Calculated properties

Calculations on perovskite SrTiO3 with 1 Mg for Ti and 1 W for Ti in 4 formula units (lowest arrangement found, stress-free, space group P-1, pseudocubic axes a ≤ b ≤ c) with r2SCAN+rVV10 (remark: this method missed its lab check; its symmetry isn't settled; omits the quantum motion that keeps real SrTiO3 non-polar) yield a soft-mode frequency along a of 75 cm-1, a soft-mode frequency along b of 75 cm-1, a soft-mode frequency along c of 81 cm-1, a soft-mode share of the ionic permittivity along a of 0.29, a soft-mode share of the ionic permittivity along b of 0.43 and a soft-mode share of the ionic permittivity along c of 0.83.

Calculations on a TiO2/SiO2 superlattice (rutile phase, (101) stacking) (2 and 2 cation planes in turn, stress-free, space group P21/c, the ideal rutile cell's axes) with r2SCAN+rVV10 (remark: this method missed its lab check; undoped rutile TiO2 comes out much too soft) yield a soft-mode frequency along a of 158 cm-1, a soft-mode frequency along b of 178 cm-1, a soft-mode frequency along c of 286 cm-1, a soft-mode share of the ionic permittivity along a of 0.17, a soft-mode share of the ionic permittivity along b of 0.15 and a soft-mode share of the ionic permittivity along c of 0.12.